With r²SCAN+rVV10, we obtain for RbSiSe₃ (space group #2) a formation energy from the elements of -0.8 eV atom⁻¹. Calculations on Fr₂OsCl₆ (space group #225) with r²SCAN+rVV10 yield a formation energy from the elements of -1.5 eV atom⁻¹. With DFT (r2SCAN), we obtain for RbTl(CO3)2 (space group C2/c) a formation energy from the elements of -1.4 eV atom⁻¹. With r²SCAN+U+rVV10, we obtain for AgCu₂PdCl₆ (space group #2) a formation energy from the elements of -0.6 eV atom⁻¹. With DFT (r2SCAN), we obtain for LaMgAu₂Ga (space group #119) a formation energy from the elements of -0.7 eV atom⁻¹. Calculations on Sr₆RhPt (space group #38) with r²SCAN+rVV10 yield a formation energy from the elements of -0.3 eV atom⁻¹. With r²SCAN+rVV10, we obtain for C₅H₁₁NO₅ (space group #9) a formation energy from the elements of -0.7 eV atom⁻¹. Calculations on Mn₅Pd₆Sb (space group #10) with DFT (r2SCAN) yield a formation energy from the elements of -0.5 eV atom⁻¹. Calculations on Fr₂TlInCl₆ (space group #225) with r²SCAN+rVV10 yield a formation energy from the elements of -1.8 eV atom⁻¹. With DFT (r2SCAN), we obtain for cubic gamma-brass Cr₅Al₈ a formation energy from the elements of -0.2 eV atom⁻¹. Experiment gives Cr5Al8 (γ2, R3m) a formation enthalpy of -197 kJ/mol. With r²SCAN+U, we obtain for Na₂ScMoO₄ (space group #10) a formation energy from the elements of -2.6 eV atom⁻¹. With DFT (r2SCAN), we obtain for VCrRh₆ (space group #187) a formation energy from the elements of -0.3 eV atom⁻¹. Calculations on Au₃Sn₃Sb (space group #11) with DFT (r2SCAN) yield a formation energy from the elements of 0.0 eV atom⁻¹. Calculations on SrSc₂In₉ (space group #123) with DFT (r2SCAN) yield a formation energy from the elements of -0.4 eV atom⁻¹. With r²SCAN+rVV10, we obtain for CdBiSb (space group C2) a formation energy from the elements of 0.0 eV atom⁻¹. With r²SCAN+rVV10, we obtain for Cs₂TlCu₂Cl₇ (space group #139) a formation energy from the elements of -1.4 eV atom⁻¹. With DFT (r2SCAN), we obtain for Au3Zn (space group I41/acd) a formation energy from the elements of -0.1 eV atom⁻¹. With DFT (r2SCAN), we obtain for LaAgSi₂ (space group #11) a formation energy from the elements of -0.5 eV atom⁻¹. With DFT (r2SCAN), we obtain for Sc3PtGa2AlGe2 (space group Amm2) a formation energy from the elements of -0.9 eV atom⁻¹. Calculations on La₃Rh₂Ge₃ (space group #63) with DFT (r2SCAN) yield a formation energy from the elements of -0.9 eV atom⁻¹. Calculations on Ac₃CuGa₂O₉ (space group #164) with DFT (r2SCAN) yield a formation energy from the elements of -2.7 eV atom⁻¹. Calculations on Na₃Cd₂IrO₆ (space group #12) with DFT (r2SCAN) yield a formation energy from the elements of -1.4 eV atom⁻¹. With DFT (r2SCAN), we obtain for Ca₆SbO₈ (space group #225) a formation energy from the elements of -2.8 eV atom⁻¹. With r²SCAN+rVV10, we obtain for W2TeSe2S (space group P3m1) a formation energy from the elements of -0.5 eV atom⁻¹.